First-principles data

crystal & space group & theory & remark & formation energy [eV per atom] \\
\hline
W$_{2}$Au & C2/m, monoclinic & vdW-DF-cx & doubtful: it includes the strain energy of another functional's geometry & 0.34 \\